Simulation summary

According to PET-OMat-S (machine-learned potential), a neutral N vacancy (site 1 of 3) in Al4N3P (P3m1) (32-atom cell, from the pure elements) has an energy of formation of 5.0 eV.